{"formula": "alpha-cristobalite GaPO₄", "experiment": "GaPO4 (trigonal, P3121): formation enthalpy = -1413 kJ/mol", "xc": "r²SCANh", "E_f [eV per atom]": -2.3}